DFT results

Compound	Space group	System	Method	Remark	Result
B1 magnesia	-	point defect Pt$_\text{Mg}$, 1×10²⁰ cm⁻³ of defects in the +2 charge state, neglecting phonon-carrier scattering	HSE06 (partly with r2SCAN force constants) + T-matrix and Boltzmann transport	the same calculation in r2SCAN missed its lab check on dopants that give free carriers; the defect's scattering is probably a little low	lattice thermal conductivity suppression (1 − κ$_L$/κ$_L$,0) at 300 K 34 %; increase in thermal resistivity at 300 K 9.5 m K/kW
4H-silicon carbide	-	point defect Ag$_\text{Si}$, 4H crystal, h site of the Si sublattice, uncharged defects, spin 2S = 3, n$_{def}$ = 1×10²⁰ cm⁻³, mean over all directions	PBEsol (partly with r2SCAN force constants) + T-matrix and Boltzmann transport	the same calculation in r2SCAN missed its lab check; leaves out scattering by the defect's spin or reorientation; from a small supercell, whose images affect the defect strongly	lattice thermal conductivity suppression (1 − κ$_L$/κ$_L$,0) at 300 K 65 %; increase in thermal resistivity at 300 K 4.3 m K/kW
zinc-blende GeSi	F-43m	Fe on Ge's site, ordered model, charge -1, 1 unpaired electron, no free-carrier scattering, 1e20 defects/cm³	HSE06 (partly with r2SCAN force constants) + T-matrix and Boltzmann transport	the same calculation in r2SCAN missed its lab check on dopants that give free carriers; leaves out scattering by the defect's spin or reorientation; rough, as its electronic state depends on the k-points; the real, disordered material conducts heat much less well	lattice thermal conductivity suppression (1 − κ$_L$/κ$_L$,0) at 300 K 77 %; increase in thermal resistivity at 300 K 25 m K/kW
indium gallium zinc oxide	R3m, #160	oxygen vacancies, 1×10^20 uncharged defects per cm³ at O positions with 1 Zn and 3 In in the first shell, ordered lattice, mean over all directions	HSE06 (partly with r2SCAN force constants) + T-matrix and Boltzmann transport	the same calculation in r2SCAN missed its lab check; the real, disordered material conducts heat much less well; probably a little high, from the phonon mesh; a lower structure may have been missed; this charge state may not be the stable one	lattice thermal conductivity suppression (1 − κ$_L$/κ$_L$,0) at 300 K 30 %; increase in thermal resistivity at 300 K 17 m K/kW
wurtzite AlN	P63mc	B on N's site, charge +4, B relaxed off the site, like an interstitial beside a vacancy, no free-carrier scattering, 1e20 defects/cm³, averaged over directions	r2SCAN + T-matrix and Boltzmann transport	this method missed its lab check on dopants that give free carriers; the defect's scattering is probably a little low	lattice thermal conductivity suppression (1 − κ$_L$/κ$_L$,0) at 300 K 68 %; increase in thermal resistivity at 300 K 6.1 m K/kW
zinc-blende indium(III) phosphide	-	point defect C$_\text{P}$, 1×10²⁰ cm⁻³ of defects in the -1 charge state, neglecting phonon-carrier scattering	r2SCAN + T-matrix and Boltzmann transport	this method missed its lab check on dopants that give free carriers; the defect's scattering is probably a little low	lattice thermal conductivity suppression (1 − κ$_L$/κ$_L$,0) at 300 K 36 %; increase in thermal resistivity at 300 K 8.8 m K/kW
monoclinic HfO2	P21/c	vacancy on O's site, threefold O site, neutral, 1e20 defects/cm³, averaged over directions	PBEsol (partly with r2SCAN force constants) + T-matrix and Boltzmann transport	the same calculation in r2SCAN missed its lab check; the host's anharmonic force constants fit less well than usual; a lower structure may have been missed; this charge state may not be the stable one	lattice thermal conductivity suppression (1 − κ$_L$/κ$_L$,0) at 300 K 12 %; increase in thermal resistivity at 300 K 11 m K/kW
cubic BAs	F-43m	In on B's site, neutral, 1e20 defects/cm³	r2SCAN + T-matrix and Boltzmann transport	this method missed its lab check	lattice thermal conductivity suppression (1 − κ$_L$/κ$_L$,0) at 300 K 91 %; increase in thermal resistivity at 300 K 6.9 m K/kW
beta-gallia	C2/m, #12	point defect P$_\text{Ga}$, orientational average, q = +2 defects at 1x10^20 cm^-3 on fourfold (tetrahedral) Ga sites, ignoring scattering from mobile carriers	HSE06 (partly with r2SCAN force constants) + T-matrix and Boltzmann transport	the same calculation in r2SCAN missed its lab check on dopants that give free carriers; the defect's scattering is probably a little low; probably a little high, from the phonon mesh	lattice thermal conductivity suppression (1 − κ$_L$/κ$_L$,0) at 300 K 16 %; increase in thermal resistivity at 300 K 12 m K/kW
zinc-blende gallium(III) phosphide	F$\bar{4}$3m, #216	gallium vacancies, 1×10²⁰ cm⁻³ of defects in the -3 charge state, neglecting phonon-carrier scattering	r2SCAN + T-matrix and Boltzmann transport	this method missed its lab check on dopants that give free carriers; the defect's scattering is probably a little low; the change in the bonds probably reaches beyond the atoms calculated; a lower structure may have been missed; this charge state may not be the stable one	lattice thermal conductivity suppression (1 − κ$_L$/κ$_L$,0) at 300 K 69 %; increase in thermal resistivity at 300 K 21 m K/kW
cubic diamond (carbon)	-	point defect Ag$_\text{C}$, charge q = 0, 2S = 3, n$_{def}$ = 1×10²⁰ cm⁻³	r2SCAN + T-matrix and Boltzmann transport	this method missed its lab check; leaves out scattering by the defect's spin or reorientation	lattice thermal conductivity suppression (1 − κ$_L$/κ$_L$,0) at 300 K 78 %; increase in thermal resistivity at 300 K 1.5 m K/kW
beta-silicon nitride	-	point defect Mn$_\text{Si}$, orientation-averaged, defect charge -2, spin moment 5 μ$_B$, concentration 1·10²⁰ cm⁻³, neglecting scattering by free electrons and holes	r2SCAN + T-matrix and Boltzmann transport	this method missed its lab check on dopants that give free carriers; the defect's scattering is probably a little low; leaves out scattering by the defect's spin or reorientation; may not be converged in the phonon mesh; this method makes the pure crystal's conductivity far too high; a defect's relative effect may be much too large	lattice thermal conductivity suppression (1 − κ$_L$/κ$_L$,0) at 300 K 64 %
cubic boron phosphide	-	point defect Y$_\text{B}$, charge state 0, optimized geometry with off-center Y, 1E20 defects/cc	HSE06 (partly with r2SCAN force constants) + T-matrix and Boltzmann transport	the same calculation in r2SCAN missed its lab check; may not be converged in the phonon mesh; from a small supercell, whose images affect the defect strongly	lattice thermal conductivity suppression (1 − κ$_L$/κ$_L$,0) at 300 K 78 %; increase in thermal resistivity at 300 K 6.7 m K/kW
diamond cubic silicon	Fd$\bar{3}$m, #227	point defect I$_\text{Si}$, 1×10²⁰ cm⁻³ of defects in the +1 charge state, neglecting phonon-carrier scattering	HSE06 (partly with r2SCAN force constants) + T-matrix and Boltzmann transport	the same calculation in r2SCAN missed its lab check on dopants that give free carriers; rough, as its electronic state depends on the k-points	lattice thermal conductivity suppression (1 − κ$_L$/κ$_L$,0) at 300 K 67 %; increase in thermal resistivity at 300 K 12 m K/kW
sapphire (aluminium oxide)	-	point defect Ge$_\text{Al}$, orientationally averaged, 1×10²⁰ cm⁻³ defects in the -3 charge state, Ge displaced from the lattice site on relaxation, without phonon–carrier scattering	HSE06 (partly with r2SCAN force constants) + T-matrix and Boltzmann transport	the same calculation in r2SCAN missed its lab check on dopants that give free carriers; the defect's scattering is probably a little low; may not be converged in the phonon mesh	lattice thermal conductivity suppression (1 − κ$_L$/κ$_L$,0) at 300 K 42 %; increase in thermal resistivity at 300 K 19 m K/kW
diamond-cubic germanium	Fd$\bar{3}$m, #227	point defect Li$_\text{Ge}$, 1 × 10^20 defects per cm^3, each with charge -1 and 2 unpaired electrons, no phonon scattering by free carriers	r2SCAN + T-matrix and Boltzmann transport	this method missed its lab check on dopants that give free carriers; leaves out scattering by the defect's spin or reorientation; rough, as its electronic state depends on the k-points; rough, as an atom is too loosely held to be harmonic	lattice thermal conductivity suppression (1 − κ$_L$/κ$_L$,0) at 300 K 60 %; increase in thermal resistivity at 300 K 25 m K/kW